Formula  System  Method  Result
gaseous Ru(Me-amd)(CO)  name: carbonyl(N,N'-dimethylacetamidinato)ruthenium  ωB97X-D3(BJ)  shortest Ru-N distance (center to ligand) 2.009 Å; longest Ru-N distance (center to ligand) 2.147 Å; Ru-C distance (center to ligand) 1.843 Å; smallest C-Ru-N angle 100 degrees; largest C-Ru-N angle 163 degrees; N-Ru-N angle 63 degrees
gaseous Ru(Me-amd)2(CO)2⁺  doublet, cation of: dicarbonylbis(N,N'-dimethylacetamidinato)ruthenium  ωB97X-D3(BJ)  shortest Ru-N distance (center to ligand) 2.012 Å; longest Ru-N distance (center to ligand) 2.136 Å; shortest Ru-C distance (center to ligand) 1.891 Å; longest Ru-C distance (center to ligand) 1.942 Å; C-Ru-C angle 92 degrees; smallest C-Ru-N angle 90 degrees
gaseous Ru(tBu-dad)⁺  doublet, cation of: (1,4-di-tert-butyl-1,4-diazabutadiene)ruthenium  ωB97X-D3(BJ)  shortest Ru-N distance (center to ligand) 1.927 Å; longest Ru-N distance (center to ligand) 1.938 Å; N-Ru-N angle 80 degrees
gaseous Ru(Me-amd)3  Me-amd: N,N'-dimethylacetamidinato  PBE0-D3(BJ)  shortest Ru-N distance (centre to ligand) 2.065 Å; longest Ru-N distance (centre to ligand) 2.069 Å; intrinsic atomic orbital charge on the central Ru 1.01 e; Bader charge on the central Ru 1.40 e